Computed values

| Formula | System | Theory | Remark | Co 2p3/2 core-level shift with respect to the substrate line [eV] | Initial-state contribution to the substrate-referenced cobalt 2p3/2 binding-energy shift [eV] | Final-state contribution to the Co 2p3/2 core-level shift relative to the substrate peak [eV] |
|---|---|---|---|---|---|---|
| uncovered (0001) face of cobalt | surface Co atom (bonded to 9 Co, and to N of the adsorbate; 0.2 Å above the adsorbate-free surface's top heavy atom; one of 3 alike) beside adsorbed atomic N, adsorbate coverage of 1.19 per nm² | r²SCAN ΔSCF on r²SCAN+rVV10 geometries | about the mean of a spin-split line | 0.11 | 0.17 | -0.06 |